Calculated properties

Crystal	Symmetry	System	Functional	Remark	Result
monoclinic ordered CaHf0.5Zr0.5Sb2	No. 10	-	DFT (PBEsol)	-	bulk modulus 61 GPa
hexagonal Lu2CN2O2	No. 194	-	revPBE0	-	calculated band gap 6.05 eV
rhombohedral Ti3VC2N2	No. 166	-	hybrid DFT (HSE06)	doubtful: it includes the strain energy of another functional's geometry	energy of formation -1.24 eV per atom
LiMn3S4F2	P-3m1	+2% uniaxial strain along [11-20], other dimensions held	DFT (LDA)	-	density of states within about 0.2 eV of the Fermi level 0.383 states/eV per atom; spin polarisation near the Fermi level 67.13 %; largest spin moment on one atom 4.218 μB
trigonal TiSiC2	No. 156	-	PET-OMAD-S (machine-learned potential)	without LO-TO splitting	top optical phonon 727 cm⁻¹
tetragonal Zn2GaPN4	No. 82	(001) in-plane biaxial strain of +3%	r2SCAN+D4	-	volume 10.7 Å³ per atom
orthorhombic Fr3CsBr4Cl4	No. 38	-	hybrid DFT (HSE06)	-	shear modulus (Hill average) 2.81 GPa; Young's modulus (Hill average) 7.49 GPa; highest zone-centre vibration of the computed cell 258.8 cm⁻¹; energy of mixing from FrBrCl and CsBrCl in the C2/m structure 0.458 meV/atom; Poisson's ratio (Hill average) 0.331; longitudinal speed of sound in a polycrystal 1.706 km/s
rhombohedral CdB	No. 166	-	DFT (LDA)	-	volume 12.8 Å³ per atom
cubic Sr2ScRuO6	No. 225	-	HSEsol	not the ground state	net moment 0.30 μB per atom
trigonal Fe9AlZn2	No. 164	-	MACE-MPA-0 (machine-learned potential)	-	shear modulus (Hill average) 49.41 GPa; Young's modulus (Hill average) 134.1 GPa; highest zone-centre vibration of the computed cell 307.8 cm⁻¹; energy of mixing from Fe3Zn and Fe3Al in the Pm-3m structure 5.463 meV/atom; Poisson's ratio (Hill average) 0.357; longitudinal speed of sound in a polycrystal 5.417 km/s
tetragonal Zn2PS4	No. 121	-	PET-OMat-S (machine-learned potential)	-	energy of formation -0.36 eV per atom
TaRu5Si4	P4/mmm	+1.5% biaxial strain in the (110) plane	DFT (r2SCAN)	-	density of states within about 0.2 eV of the Fermi level 0.357 states/eV per atom; mean in-plane stress, positive in tension 5.132 GPa
MgPb2SnTe4	P2/m	-	PBEsol0	-	calculated band gap 1.00 eV
orthorhombic ordered In0.25Ga0.75Sb0.25As0.75	No. 38	-	DFT (PBEsol)	-	energy of formation -0.22 eV per atom
orthorhombic CsMgAgS2	No. 67	(010) in-plane biaxial strain of +3%	HISS+SOC	-	calculated band gap 3.86 eV
monoclinic Sc2GaZr3N6	No. 12	-	DFT (r2SCAN)	-	density of states within about 0.4 eV of the Fermi level 0.231 states/eV per atom; highest zone-centre vibration of the computed cell 567.9 cm⁻¹; energy of mixing from ScZrN2 and GaZrN2 in the P4/mmm structure 18.07 meV/atom